Computed values

- spinel cadmium thiochromite in Fd3̄m, +0.75% biaxial strain in the (001) plane: PET-OMat-S (machine-learned potential) energy relative to the unstrained structure 0.483 meV/atom, average in-plane normal stress (+ tensile, − compressive) 0.557 GPa
- GaAgSSe, nanosheet: DFT (PBEsol) mean NN distance 2.436 Å, thickness excluding van der Waals radii 4.732 Å, cell parameter a 3.745 Å, average Ag-site bond length (4 nearest neighbors) 2.480 Å
- AlGaNP in P3m1, +4.5% shear strain between [11-20] and [1-100]: DFT (PBE) energy relative to the unstrained structure 5.668 meV/atom, shear stress τ 2.751 GPa
- WHfO₅ in Pmn2₁, at 8 GPa: DFT (r2SCAN) mean atomic volume 13.6 Å3/atom
- Sn₃Co in P4₂/mnm: TPSS density of states within about 0.4 eV of the Fermi energy 0.897 states/eV per atom, spin polarization P close to the Fermi level -32.69 %, largest on-site spin moment 0.820 μB
- AlBiSc₂O₆ in R3: PBE0 calculated bandgap 4.37 eV
- HfMg₂SiO₆ in R3, -1.2% uniaxial strain along [0001]: HSE06@PBE calculated bandgap 6.63 eV
- ReMo₂WS₈ in Pmm2: r²SCAN+rVV10 calculated bandgap 0.00 eV